## Ar + Nb system (two neutral atoms in free space), lowest-energy electronic solution found, vs. two non-interacting atoms
scalar-relativistic r2SCAN results
remark: not checked against measurements
interaction energy (0.6 Å apart): 785.0 eV
interaction energy (0.7 Å apart): 487.5 eV
interaction energy (0.8 Å apart): 310.1 eV
interaction energy (0.9 Å apart): 197.6 eV
interaction energy (1 Å apart): 128.1 eV
interaction energy (1.1 Å apart): 85.67 eV

## Si + Ti system (two neutral atoms in free space), lowest-energy electronic solution found, vs. two non-interacting atoms
scalar-relativistic PBE0 results
remark: not checked against measurements
interaction energy (0.15 Å apart): 10700.4 eV
interaction energy (0.2 Å apart): 6121.7 eV
interaction energy (0.25 Å apart): 3878.1 eV
interaction energy (0.3 Å apart): 2660.6 eV
interaction energy (0.35 Å apart): 1826.3 eV
interaction energy (0.4 Å apart): 1278.6 eV

## C + W system (two neutral atoms in free space), lowest-energy electronic solution found, vs. two non-interacting atoms
scalar-relativistic Hartree-Fock results
remark: not checked against measurements
interaction energy (0.5 Å apart): 679.1 eV
interaction energy (0.6 Å apart): 379.0 eV
interaction energy (0.7 Å apart): 217.8 eV

## Be + N system (two neutral atoms in free space), lowest-energy electronic solution found, vs. two non-interacting atoms
scalar-relativistic PBE0 results
remark: not checked against measurements
interaction energy (0.6 Å apart): 54.17 eV
interaction energy (0.7 Å apart): 35.01 eV
interaction energy (0.8 Å apart): 20.79 eV
interaction energy (0.9 Å apart): 10.91 eV
interaction energy (1 Å apart): 4.942 eV
interaction energy (1.1 Å apart): 1.581 eV

## Sc + I system (two neutral atoms in free space), lowest-energy electronic solution found, vs. two non-interacting atoms
scalar-relativistic PBE0 results
remark: not checked against measurements
interaction energy (0.6 Å apart): 1057.9 eV
interaction energy (0.7 Å apart): 628.1 eV
interaction energy (0.8 Å apart): 399.8 eV
interaction energy (0.9 Å apart): 267.6 eV
interaction energy (1 Å apart): 183.2 eV
interaction energy (1.1 Å apart): 125.0 eV

## Ar + Ru system (two neutral atoms in free space), lowest-energy electronic solution found, vs. two non-interacting atoms
scalar-relativistic Hartree-Fock results
remark: not checked against measurements
interaction energy (2 Å apart): 3.424 eV
interaction energy (2.2 Å apart): 1.804 eV
interaction energy (2.4 Å apart): 1.016 eV
interaction energy (2.6 Å apart): 0.613 eV
interaction energy (2.8 Å apart): 0.390 eV
interaction energy (3 Å apart): 0.255 eV

## Ar + Ag system (two neutral atoms in free space), lowest-energy electronic solution found, vs. two non-interacting atoms
scalar-relativistic MP2 results
remark: not checked against measurements
interaction energy (1.3 Å apart): 35.43 eV
interaction energy (1.4 Å apart): 23.69 eV
interaction energy (1.5 Å apart): 15.79 eV
interaction energy (1.6 Å apart): 10.50 eV
interaction energy (1.8 Å apart): 4.688 eV
interaction energy (2 Å apart): 2.170 eV

## Si + Mn system (two neutral atoms in free space), lowest-energy electronic solution found, vs. two non-interacting atoms
scalar-relativistic Hartree-Fock results
remark: not checked against measurements
interaction energy (1.6 Å apart): 7.517 eV
interaction energy (1.8 Å apart): 3.141 eV
interaction energy (2 Å apart): 0.779 eV

## Hf + Au system (two neutral atoms in free space), lowest-energy electronic solution found, vs. two non-interacting atoms
scalar-relativistic PBE0 results
remark: not checked against measurements; lacks spin-orbit coupling, which matters here
interaction energy (1.8 Å apart): 5.495 eV
interaction energy (2 Å apart): 0.258 eV
interaction energy (2.2 Å apart): -1.915 eV

## Os + Pb system (two neutral atoms in free space), lowest-energy electronic solution found, vs. two non-interacting atoms
scalar-relativistic PBE0 results
remark: not checked against measurements
interaction energy (0.45 Å apart): 8139.4 eV
interaction energy (0.5 Å apart): 5643.8 eV
interaction energy (0.6 Å apart): 2931.7 eV
interaction energy (0.7 Å apart): 1640.7 eV
interaction energy (0.8 Å apart): 959.0 eV
interaction energy (0.9 Å apart): 580.4 eV

## Kr + Ir system (two neutral atoms in free space), lowest-energy electronic solution found, vs. two non-interacting atoms
scalar-relativistic r2SCAN results
remark: not checked against measurements; lacks spin-orbit coupling, which matters here
interaction energy (1.1 Å apart): 142.7 eV
interaction energy (1.2 Å apart): 90.56 eV
interaction energy (1.3 Å apart): 57.95 eV
interaction energy (1.4 Å apart): 37.20 eV
interaction energy (1.5 Å apart): 23.84 eV
interaction energy (1.6 Å apart): 15.22 eV

## Y + Ag system (two neutral atoms in free space), lowest-energy electronic solution found, vs. two non-interacting atoms
scalar-relativistic Hartree-Fock results
remark: not checked against measurements
interaction energy (0.3 Å apart): 10861.6 eV
interaction energy (0.35 Å apart): 7428.4 eV
interaction energy (0.4 Å apart): 5223.3 eV
interaction energy (0.45 Å apart): 3679.0 eV
interaction energy (0.5 Å apart): 2672.6 eV
interaction energy (0.6 Å apart): 1525.9 eV

## an isolated pair of neutral Sc and Kr atoms, lowest electronic state found, relative to the separate atoms
scalar-relativistic CCSD(T) results
remark: not checked against measurements
interaction energy (0.4 Å apart): 2617.4 eV
interaction energy (0.45 Å apart): 1840.3 eV
interaction energy (0.5 Å apart): 1334.1 eV
interaction energy (0.6 Å apart): 766.0 eV
interaction energy (0.7 Å apart): 479.1 eV
interaction energy (0.8 Å apart): 312.2 eV

## Mn + Ta system (two neutral atoms in free space), lowest-energy electronic solution found, vs. two non-interacting atoms
scalar-relativistic MP2 results
remark: not checked against measurements; lacks spin-orbit coupling, which matters here
interaction energy (1 Å apart): 112.9 eV

## Ti + Ni system (two neutral atoms in free space), lowest-energy electronic solution found, vs. two non-interacting atoms
scalar-relativistic MP2 results
remark: not checked against measurements
interaction energy (1.1 Å apart): 32.17 eV

## H + Ru system (two neutral atoms in free space), lowest-energy electronic solution found, vs. two non-interacting atoms
scalar-relativistic ωB97M-V results
remark: not checked against measurements
interaction energy (0.05 Å apart): 8339.1 eV
interaction energy (0.07 Å apart): 5215.4 eV
interaction energy (0.1 Å apart): 3046.0 eV
interaction energy (0.125 Å apart): 2108.9 eV
interaction energy (0.15 Å apart): 1529.4 eV
interaction energy (0.2 Å apart): 894.3 eV

## Sn + Ta system (two neutral atoms in free space), lowest-energy electronic solution found, vs. two non-interacting atoms
scalar-relativistic PBE0 results
remark: not checked against measurements; lacks spin-orbit coupling, which matters here
interaction energy (1.8 Å apart): 8.555 eV
interaction energy (2 Å apart): 2.168 eV
interaction energy (2.2 Å apart): -0.774 eV
interaction energy (2.4 Å apart): -1.940 eV

## Rh + Xe system (two neutral atoms in free space), lowest-energy electronic solution found, vs. two non-interacting atoms
scalar-relativistic ωB97M-V results
remark: not checked against measurements
interaction energy (0.35 Å apart): 9052.0 eV
interaction energy (0.4 Å apart): 6265.5 eV
interaction energy (0.45 Å apart): 4536.9 eV
interaction energy (0.5 Å apart): 3372.6 eV
interaction energy (0.6 Å apart): 1919.3 eV
interaction energy (0.7 Å apart): 1111.7 eV

## Si + Zn system (two neutral atoms in free space), lowest-energy electronic solution found, vs. two non-interacting atoms
scalar-relativistic LDA results
remark: not checked against measurements
interaction energy (0.5 Å apart): 813.9 eV
interaction energy (0.6 Å apart): 475.3 eV
interaction energy (0.7 Å apart): 274.7 eV
interaction energy (0.8 Å apart): 159.1 eV
interaction energy (0.9 Å apart): 95.54 eV
interaction energy (1 Å apart): 59.80 eV

## C + Ar system (two neutral atoms in free space), lowest-energy electronic solution found, vs. two non-interacting atoms
scalar-relativistic r2SCAN results
remark: not checked against measurements
interaction energy (0.35 Å apart): 766.3 eV
interaction energy (0.4 Å apart): 550.1 eV
interaction energy (0.45 Å apart): 409.2 eV
interaction energy (0.5 Å apart): 314.6 eV
interaction energy (0.6 Å apart): 198.4 eV
interaction energy (0.7 Å apart): 123.3 eV

## an isolated pair of neutral Ga and Hf atoms, lowest electronic state found, relative to the separate atoms
scalar-relativistic MP2 results
remark: not checked against measurements; lacks spin-orbit coupling, which matters here
interaction energy (1 Å apart): 165.2 eV
interaction energy (1.1 Å apart): 104.4 eV
interaction energy (1.2 Å apart): 66.71 eV
interaction energy (1.3 Å apart): 42.93 eV
interaction energy (1.4 Å apart): 27.74 eV
interaction energy (1.5 Å apart): 17.95 eV

## He + V system (two neutral atoms in free space), lowest-energy electronic solution found, vs. two non-interacting atoms
scalar-relativistic MP2 results
remark: not checked against measurements
interaction energy (0.05 Å apart): 9300.7 eV
interaction energy (0.1 Å apart): 3507.7 eV
interaction energy (0.125 Å apart): 2479.8 eV
interaction energy (0.15 Å apart): 1846.9 eV
interaction energy (0.2 Å apart): 1125.0 eV
interaction energy (0.25 Å apart): 729.6 eV

## an isolated pair of neutral Mo and Cs atoms, lowest electronic state found, relative to the separate atoms
scalar-relativistic LDA results
remark: not checked against measurements
interaction energy (0.8 Å apart): 645.4 eV
interaction energy (0.9 Å apart): 411.6 eV
interaction energy (1 Å apart): 270.5 eV
interaction energy (1.1 Å apart): 179.6 eV
interaction energy (1.2 Å apart): 119.9 eV
interaction energy (1.3 Å apart): 80.74 eV

## Mg + Tc system (two neutral atoms in free space), lowest-energy electronic solution found, vs. two non-interacting atoms
scalar-relativistic CCSD(T) results
remark: not checked against measurements
interaction energy (0.6 Å apart): 564.7 eV
interaction energy (0.8 Å apart): 218.5 eV
interaction energy (1 Å apart): 95.21 eV
interaction energy (1.1 Å apart): 62.56 eV
interaction energy (1.2 Å apart): 40.80 eV
interaction energy (1.3 Å apart): 27.04 eV

## an isolated pair of neutral He and In atoms, lowest electronic state found, relative to the separate atoms
scalar-relativistic r2SCAN results
remark: not checked against measurements
interaction energy (0.7 Å apart): 83.57 eV
interaction energy (0.8 Å apart): 53.86 eV
interaction energy (0.9 Å apart): 34.97 eV
interaction energy (1 Å apart): 22.81 eV
interaction energy (1.1 Å apart): 15.00 eV
interaction energy (1.2 Å apart): 9.985 eV

## Zn + Xe system (two neutral atoms in free space), lowest-energy electronic solution found, vs. two non-interacting atoms
scalar-relativistic r2SCAN results
remark: not checked against measurements
interaction energy (0.3 Å apart): 9711.0 eV
interaction energy (0.35 Å apart): 6542.9 eV
interaction energy (0.4 Å apart): 4608.2 eV
interaction energy (0.45 Å apart): 3249.7 eV
interaction energy (0.5 Å apart): 2328.6 eV
interaction energy (0.6 Å apart): 1292.1 eV

## Ca + Cu system (two neutral atoms in free space), lowest-energy electronic solution found, vs. two non-interacting atoms
scalar-relativistic PBE0 results
remark: not checked against measurements
interaction energy (1.8 Å apart): 1.841 eV
interaction energy (2 Å apart): 0.194 eV
interaction energy (2.2 Å apart): -0.689 eV

## Al + Tl system (two neutral atoms in free space), lowest-energy electronic solution found, vs. two non-interacting atoms
scalar-relativistic LDA results
remark: not checked against measurements
interaction energy (0.25 Å apart): 9860.7 eV
interaction energy (0.3 Å apart): 6330.5 eV
interaction energy (0.35 Å apart): 4269.6 eV
interaction energy (0.4 Å apart): 2982.5 eV
interaction energy (0.45 Å apart): 2128.2 eV
interaction energy (0.5 Å apart): 1545.7 eV

## I + Re system (two neutral atoms in free space), lowest-energy electronic solution found, vs. two non-interacting atoms
scalar-relativistic PBE0 results
remark: not checked against measurements; lacks spin-orbit coupling, which matters here
interaction energy (2 Å apart): 1.788 eV
interaction energy (2.2 Å apart): -1.116 eV
interaction energy (2.4 Å apart): -2.059 eV

## K + Ga system (two neutral atoms in free space), lowest-energy electronic solution found, vs. two non-interacting atoms
scalar-relativistic ωB97M-V results
remark: not checked against measurements
interaction energy (0.2 Å apart): 10945.6 eV
interaction energy (0.25 Å apart): 6696.3 eV
interaction energy (0.3 Å apart): 4317.5 eV
interaction energy (0.35 Å apart): 2933.7 eV
interaction energy (0.4 Å apart): 2089.6 eV
interaction energy (0.45 Å apart): 1537.7 eV

## O + Pt system (two neutral atoms in free space), lowest-energy electronic solution found, vs. two non-interacting atoms
scalar-relativistic MP2 results
remark: not checked against measurements; lacks spin-orbit coupling, which matters here
interaction energy (0.8 Å apart): 158.8 eV
interaction energy (0.9 Å apart): 91.28 eV
interaction energy (1 Å apart): 51.86 eV
interaction energy (1.1 Å apart): 27.94 eV
interaction energy (1.2 Å apart): 13.30 eV
interaction energy (1.3 Å apart): 4.526 eV

## Mg + Os system (two neutral atoms in free space), lowest-energy electronic solution found, vs. two non-interacting atoms
scalar-relativistic Hartree-Fock results
remark: not checked against measurements; lacks spin-orbit coupling, which matters here
interaction energy (0.9 Å apart): 172.7 eV
interaction energy (1 Å apart): 111.6 eV
interaction energy (1.1 Å apart): 72.34 eV
interaction energy (1.2 Å apart): 47.73 eV
interaction energy (1.3 Å apart): 32.20 eV
interaction energy (1.4 Å apart): 22.36 eV